crystal & system & method & remark & relative contribution of the named vibration to the band [%] \\
\hline
Mo(110) (clean) & band of the bend of NH bonded to C and two Mo (mixed with the bend of CH bonded to two C and two Mo; the highest in wavenumber of 3 such; one mode per cell) at the reacting site after the step aniline → NHPh* + H* (aniline dissociates at a bond to H), 1.1 nm² cell & r2SCAN+rVV10 & the product may have lower forms & 57 \\
(101)-oriented alpha-cristobalite SiO2 with 4.9 Q3 Si-OH surface sites per nm² & band of the bend of OH bonded to Si (mixed with the rock of CH3 bonded to N; the higher in wavenumber of 2 such; one mode per cell) at the reacting site after the step Hf-O-H* + SiH(NMe2)3 → Hf-O-SiH(NMe2)2* + HNMe2 (earlier: HfCl4 binds at O-H and loses Cl as HCl, then H2O replaces the grafted group's Cl with OH, releasing HCl (three times)), 1.6 nm² cell & r2SCAN+rVV10 & the product may have lower forms & 53 \\
InGaZnO4 (amorphous, surface OH: 6.9 nm⁻²) & band of the bend of OH bonded to two Zn (mixed with the W-F stretch of F bonded to W; the lower in wavenumber of 2 such; one mode per cell) at the reacting site before the step O-H* + O-WF5* → (O)2WF4* + HF (earlier: WF6 binds at O-H and loses F as HF), 1.2 nm² cell & r2SCAN+rVV10 & one small patch, and a learned potential made the glass & 42 \\
β-Si3N4(10-10) with 4.5 NH2 and 4.5 NH per nm² & band of the wag of NH2 bonded to Si (mixed with the bend of NH bonded to Hf and Si; motion of the slab's own bonds; the lower in wavenumber of 2 such; one mode per cell) at the reacting site after the step N-H* + HfCl4 → N-HfCl3* + HCl, 1.3 nm² cell & r2SCAN+rVV10 & the product may have lower forms & 55 \\
Ru(0001) (clean) & band of the wag of CH2 bonded to C and two Ru (the lower in wavenumber of 2 such; one mode per cell) at the reacting site after the step Et* → CH2=CH2* + H* (earlier: Et is adsorbed alone), 1.0 nm² cell & r2SCAN+rVV10 & the product may have lower forms & 80 \\
hydroxylated α-Al2O3(0001) surface with 15.3 bridging OH groups per nm² & band of the bend of CH bonded to two C and Ru (mixed with the wag of CH2 bonded to two C; the 3rd highest in wavenumber of 7 such; one mode per cell) at the reacting site after the step Ru(chd)(CO)3 → Ru(chd)(CO)2* + CO (chd = 1,3-cyclohexadiene), 1.4 nm² cell & r2SCAN+rVV10 & the product may have lower forms & 69 \\
Ir(111) (clean) & band of the bend of CH bonded to two C and Ru (mixed with the C-C stretch of CH bonded to two C and Ru; the 3rd highest in wavenumber of 5 such; 5 modes per cell) at the reacting site after the step Ru(EtCp)2 → C14H17Ru* + H* (Ru(EtCp)2 dissociates at a C-H bond of an ethyl's CH3), 1.0 nm² cell & r2SCAN+rVV10 & the product may have lower forms & 54 \\
H-terminated Si(100)-(2×1) (one H per dimer atom) & band of the rock of CH2 bonded to C and N (mixed with the rock of CH3 bonded to C; 6 modes per cell) at the reacting site after the step Si-H* + Hf(NEt2)4 → Si-Hf(NEt2)3* + HNEt2, 1.2 nm² cell & r2SCAN+rVV10 & the product may have lower forms & 46 \\
HfO2 (amorphous, surface OH: 6.7 nm⁻²) & band of the bend of OH bonded to two Hf (mixed with the Hf-O stretch of OH bonded to two Hf; the 6th highest in wavenumber of 6 such; one mode per cell) at the reacting site before the step O-H* + O-HfCl3* → (O)2HfCl2* + HCl (earlier: HfCl4 binds at O-H and loses Cl as HCl), 1.2 nm² cell & r2SCAN+rVV10 & one small patch, and a learned potential made the glass & 54 \\
AlN(10-10), with one NH2 on each top Al and one H on each top N & band of the rock of NH2 bonded to Al (the lower in wavenumber of 2 such; 2 modes per cell) at the reacting site after the step N-H* + HfCl4 → N-HfCl3* + HCl, 0.9 nm² cell & r2SCAN+rVV10 & noisy force constants; the product may have lower forms; less sure, as it couples to atoms that were held & 61 \\
Ge(100)-(2×1) surface made up of H–Ge–Ge–SH dimers with all SH groups on one side of the row & band of the skeletal bend at Mo bonded to Cl, two O and S (one mode per cell) at the reacting site after the step S-H* + MoO2Cl2 → S-MoO2Cl* + HCl, 1.3 nm² cell & r2SCAN+rVV10 & the product may have lower forms & 79 \\
Si0.5Ge0.5(100) with every dimer's Si capped by OH and its Ge by H, the OH groups on alternate sides of the row & band of the bend of OH bonded to Si (mixed with the Si-O stretch of OH bonded to Si; motion of the slab's own bonds; 2 modes per cell) at the reacting site after the step O-H* + SiMe3(NMe2) → O-SiMe3* + HNMe2, 1.2 nm² cell & r2SCAN+rVV10 & one random arrangement of the alloy; the product may have lower forms & 35 \\